Calculated properties

crystal	space group	case	functional	remark	result
rocksalt mercury telluride	-	r²SCAN geometry	r2SCAN	without dispersion, so weakly bound layers or chains may lie too far apart; the lattice has imaginary phonons at 295 K in one or more functionals	ballistic conductance per unit area across the (001) plane 0.586 ×10¹⁵ S/m²; ballistic conductance per unit area across the (110) plane 0.652 ×10¹⁵ S/m²; ballistic conductance per unit area across the (111) plane 0.668 ×10¹⁵ S/m²
PtCaGe	Pnma	r2SCAN-optimized geometry with lattice parameters b < a < c	HSE06	-	ballistic conductance per unit area across the (111) plane 0.455 ×10¹⁵ S/m²